1. SrAgGa2Sn [Imm2]: PBEsol (remark: without LO-TO splitting) highest Γ-point phonon frequency 207 1/cm
2. Nb2Ni3RhAl6 [I4mm], at 10 GPa: r2SCAN (remark: without LO-TO splitting) highest Γ-point phonon frequency 401 1/cm